DFT results

ordered In0.25Ga0.75N (P3m1, no. 156), -3% uniaxial strain along [0001], other dimensions held; GGA-PBEsol; mean electron effective mass 0.13 m_e